First-principles data

Q: What does r2SCAN meta-GGA give for Pt3ZnSO5 (#6) (remark: doubtful: it includes the strain energy of another functional's geometry)?
A: The energy of mixing from Pt3ZnO6 and Pt3ZnS6 in the Cmmm structure is 34.00 meV/atom.